First-principles data

compound  space group  functional  average potential for lithium uptake down to 1.5 V [V]  specific capacity Q for Li at potentials ≥ 1.5 V [mAh/g]  relative volume change upon reaction with lithium down to 1.5 V [%]
MnF4  I41md  r2SCAN+U  3.32  819  37
BeMnF6  Imm2  r2SCAN+U  3.35  602  19